DFT results

four-coordinate vacancy next to Sr in HfO2 (Δμ(O) = −1.9 eV) by hybrid DFT (HSE06) -> trap depth Et for the first electron 1.85 eV